Simulation summary

r2SCAN+rVV10 run on low-cristobalite SiO2(101) (NH2 coverage: 4.9 nm⁻²), band of the twist of NH2 bonded to Hf and Si (the higher in wavenumber of 2 such; one mode per cell) at the reacting site after the step N-H* + HfCl4 → N-HfCl3* + HCl, 1.6 nm² cell (remark: not checked against measurements; one of several forms of this termination; the product may have lower forms) finished: IR intensity per cell from the dynamic dipole normal to the surface = 7.6 km/mol
rev-vdW-DF2 run on hydroxylated hexagonal La2O3(0001), with 10.0 OH per nm², band of the bend of OH bonded to Hf and two La (the 3rd highest in wavenumber of 3 such; one mode per cell) at the reacting site after the step O-H* + HfCl4 → O-HfCl3* + HCl, 1.2 nm² cell (remark: not checked against measurements; one of several forms of this termination; the product may have lower forms) finished: IR intensity per cell from the dynamic dipole normal to the surface = 25 km/mol
PBEsol run on clean Si(001)-2×1, band of the bend of SiH bonded to C and two Si (mixed with the antisymmetric Si-C stretch of C bonded to four Si; skeletal bend at C bonded to four Si; the lower in wavenumber of 2 such; one mode per cell) at the reacting site after the step SiH2Cl2(g) → SiHCl2* + H* (at the two atoms of one dimer (bare Si and bare C)), 2.4 nm² cell (remark: not checked against measurements; the product may have lower forms; less sure, as it couples to atoms that were held) finished: IR intensity per cell from the dynamic dipole normal to the surface = 0.0 km/mol
PBEsol run on amorphous HfO2 with a surface OH density of 6.7 nm⁻², band of the bend of OH bonded to two Hf (mixed with the Hf-O stretch of OH bonded to two Hf; symmetric Hf-O stretch of OH bonded to two Hf; the 6th highest in wavenumber of 7 such; one mode per cell) at the reacting site after the step O-HfCl3* + H2O → O-HfCl2(OH)* + HCl (earlier: HfCl4 binds at O-H and loses Cl as HCl), 1.2 nm² cell (remark: not checked against measurements; one small patch, and a learned potential made the glass; the product may have lower forms; rough, from few k-points) finished: in-plane IR intensity per cell (x + y) = 80 km/mol
PBEsol run on NH2/NH-terminated β-Si3N4(0001) (6.0 NH2 nm⁻², 6.0 NH nm⁻²), band of the Si-C stretch of CH2 bonded to C and Si (2 modes per cell) at the reacting site after the step N-H* + Si(nPr)Cl3 → N-Si(nPr)Cl2* + HCl, 1.5 nm² cell (remark: not checked against measurements; the product may have lower forms; rough, from few k-points) finished: in-plane IR intensity per cell (x + y) = 150 km/mol
PBEsol run on amorphous InGaZnO4 with a surface OH density of 6.9 nm⁻², band of the O-H stretch of OH bonded to two Ga (one mode per cell) at the reacting site after the step O-GaMe2* + H2O → O-GaMe(OH)* + CH4 (earlier: GaMe3 binds at O-H and loses Me as CH4), 1.2 nm² cell (remark: not checked against measurements; one small patch, and a learned potential made the glass; the product may have lower forms) finished: IR intensity per cell from the dynamic dipole normal to the surface = 11 km/mol
r2SCAN+rVV10 run on bare Ir(111), band of the umbrella of CH3 bonded to Si (2 modes per cell) at the reacting site after the step SiMe3* → SiMe2* + Me* (earlier: SiMe3(NMe2) dissociates at its bond to NMe2), 1.0 nm² cell (remark: not checked against measurements; the product may have lower forms) finished: IR intensity per cell from the dynamic dipole normal to the surface = 7.7 km/mol
r2SCAN+rVV10 run on Ru(0001) with no preadsorbed species, band of the C-O stretch of CO bonded to Ru (mixed with the C-O stretch of CO bonded to W; 2 modes per cell) at the reacting site after the step W(CO)5* → W(CO)4* + CO* (earlier: W(CO)6 dissociates at its bond to CO), 1.0 nm² cell (remark: not checked against measurements; the product may have lower forms) finished: IR intensity per cell from the dynamic dipole normal to the surface = 12 km/mol
PBEsol run on hydroxylated α-Al2O3(0001) slab bearing 15.3 bridging OH per square nanometer of surface, band of the bend of OH bonded to two Al (the 5th highest in wavenumber of 7 such; 2 modes per cell) at the reacting site before the step O-H* + (O)2MoF4* → (O)3MoF3* + HF (earlier: MoF6 binds at O-H and loses F as HF, then the grafted group loses F as HF to another O-H), 1.4 nm² cell (remark: not checked against measurements; less sure, as it couples to atoms that were held) finished: IR intensity per cell from the dynamic dipole normal to the surface = 13 km/mol
rev-vdW-DF2 run on bare Pt(111), band of the Hf-Cl stretch of Cl bonded to Hf (2 modes per cell) at the reacting site after the step HfCl4 → HfCl3* + Cl*, 1.1 nm² cell (remark: not checked against measurements; the product may have lower forms) finished: IR intensity per cell from the dynamic dipole normal to the surface = 16 km/mol